DFT results

Within r²SCAN, CaCdNb4O12 (C2/m) (-1% uniaxial strain along [010]) is found to have an average volume per atom of 13.0 Å³ per atom.